[optB86b-vdW on r2SCAN geometries] niobium(III) nitride (NbN) (space group P-6m2, #187), Sb replacing N (Sb(N)) (remark: not checked against measurements): solution energy (against bulk Sb and N2) = 10.08 eV
[r2SCAN+rVV10] α-cristobalite SiO2(101) with 4.9 single silanols per nm², band of the antisymmetric Mo-Cl stretch of Cl bonded to Mo (one mode per cell) at the reacting site after the step O-MoCl4* + H2S → O-MoCl3(SH)* + HCl (earlier: MoCl5 binds at O-H and loses Cl as HCl), 1.6 nm² cell (remark: such values missed their lab check in r2SCAN+rVV10; the product may have lower forms; less sure, as it couples to atoms that were held): harmonic wavenumber = 372 cm-1, harmonic wavenumber with D in place of H = 369 cm-1
[r²SCAN] zincblende gallium monoarsenide, complex of Mg replacing Ga and S replacing As (Mg(Ga)–S(As)), charge 0, C3v symmetry, local vibrational mode: the highest of 2, shared by the defect's Mg and S: harmonic wavenumber = 331 cm-1, harmonic wavenumber (64-site cell, one k-point) = 330 cm-1, harmonic wavenumber (³⁴S in place of ³²S at the defect's S) = 328 cm-1, harmonic wavenumber (²⁶Mg in place of ²⁴Mg at the defect's Mg) = 324 cm-1
[r²SCAN] molybdenum monophosphide (MoP) (space group P-6m2, #187), Mn replacing P (Mn(P)): Bader charge of Mn = 0.32 e, magnetic moment of Mn = 3.37 μB, relaxation volume = 3.3 Å³, shortest Mn-Mo distance = 2.54 Å, shortest Mn-P distance = 3.11 Å